DFT results

* barium scandium bismuth oxide (Ba3Sc2BiO9) (P-3m1, No. 164), neutral point defect Sc_Ba (site 1 of 2), 30-atom cell, from the pure elements: vdW-DF3-opt1 (remark: doubtful: it includes the strain energy of another functional's geometry) defect formation energy -1.67 eV
* Ba2FeTaO6 (barium iron tantalate) (P4/mmm, No. 123), neutral point defect Fe_Ba, 30-atom cell, from the pure elements: DFT-HSE06 (remark: not the ground state; doubtful: it includes the strain energy of another functional's geometry) defect formation energy 4.01 eV
* La5Rh2Au (Fmmm), neutral Au-on-La antisite (site 1 of 3), 32-atom cell, from the pure elements: r²SCAN+D3(BJ) defect formation energy -1.55 eV
* tantalum cobalt phosphide (Ta4CoP) (I422, No. 97), neutral point defect Ta_Co, 24-atom cell, from the pure elements: DFT-PBEsol defect formation energy 3.44 eV
* AgLaSeTe (R-3m, No. 166), neutral point defect V_Ag, 32-atom cell, from the pure elements: r²SCAN-L (remark: doubtful: it includes the strain energy of another functional's geometry) defect formation energy 0.71 eV
* cesium manganese telluride (Cs2Mn3Te4) (Ibam, No. 72), neutral point defect V_Cs, 36-atom cell, from the pure elements: r²SCAN+rVV10 (remark: not the ground state; doubtful: it includes the strain energy of another functional's geometry) defect formation energy 3.06 eV
* LaScGa2 (Fm-3m), neutral Ga vacancy, 32-atom cell, from the pure elements: DFT-HSE06 (remark: doubtful: it includes the strain energy of another functional's geometry) defect formation energy 1.32 eV
* intermetallic Zr2VNi3 (R-3m, No. 166), neutral point defect Zr_V, 24-atom cell, from the pure elements: DFT (LDA) (remark: doubtful: it includes the strain energy of another functional's geometry) defect formation energy -0.04 eV
* indium gallium arsenide (InGaAs2) (R3, No. 146), neutral point defect V_As (site 1 of 4), 32-atom cell, from the pure elements: DFT-r2SCAN defect formation energy 2.86 eV
* Nb2AsP (C2, No. 5), neutral point defect V_As (site 2 of 2), 36-atom cell, from the pure elements: BEEF-vdW (remark: doubtful: it includes the strain energy of another functional's geometry) defect formation energy 3.39 eV
* RhPd3 (Pm-3m), neutral C interstitial, 32-atom cell, Pd-rich: PET-OMAD-S (machine-learned potential) defect formation energy 0.44 eV
* Ru2LaGeN (Cmcm, No. 63), neutral point defect V_La, 30-atom cell, from the pure elements: optB88-vdW (remark: doubtful: it includes the strain energy of another functional's geometry) defect formation energy 4.19 eV
* barium strontium tin oxide (Ba4SrSn3O12) (Im-3m, No. 229), neutral point defect Sn_i, 40-atom cell, from the pure elements: DFT-HSE06 (remark: doubtful: it includes the strain energy of another functional's geometry) defect formation energy -5.06 eV
* Ga6PAs5 (R3, No. 146), neutral point defect P_As (site 1 of 3), 24-atom cell, from the pure elements: DFT (LDA) (remark: doubtful: it includes the strain energy of another functional's geometry) defect formation energy -0.08 eV
* beta-CdUO4, neutral point defect U_Cd, 24-atom cell, from the pure elements: DFT-PBEsol defect formation energy -4.72 eV
* Hf4GaSnN2 (P-6m2), neutral Hf-on-Ga antisite, 32-atom cell, from the pure elements: DFT-HSE06 (remark: doubtful: it includes the strain energy of another functional's geometry) defect formation energy 1.63 eV